{"compound": "Ga5In3P2As6", "space_group": "No. 160", "system": "+0.8% (0001) biaxial strain", "method": "r2SCAN meta-GGA", "strain normal to the (0001) plane [%]": -0.381}
{"compound": "Pt2TiS3Se3", "space_group": "No. 156", "system": "-3% (0001) biaxial strain", "method": "r2SCAN+D3(BJ)", "strain normal to the (0001) plane [%]": 3.997}